First-principles data

Within LDA, an antiparallel bilayer of GaSe-type AlSe on HfSe2 in AbC CbbC stacking (sites labeled bottom to top, uppercase for anions and lowercase for cations, strained to the same lattice parameter) (remark: not checked against measurements) is found to have an energy relative to AbC AccA stacking of 65.69 meV per unit cell, an interlayer spacing d (between the facing atomic planes) of 3.646 Å and an electrostatic potential jump from the vacuum below to the vacuum above of 191.0 mV.
Within optB86b-vdW, a bilayer of GaSe-type Ga2SSe (S-Ga-Ga-Se from the bottom) on PtSe2 in AbC CbbC stacking (sites labeled bottom to top, uppercase for anions and lowercase for cations, strained to the same lattice parameter) (remark: not checked against measurements; sensitive to the choice of valence shells) is found to have an energy relative to AbC AccA stacking of 80.21 meV per unit cell and an interlayer spacing d (between the facing atomic planes) of 3.758 Å.